At the optPBE-vdW level, CsTl2H3F6 in C2/m (remark: doubtful: it includes the strain energy of another functional's geometry) shows an energy of mixing from CsHF2 and TlHF2 in the R-3m structure of -1.186 meV/atom.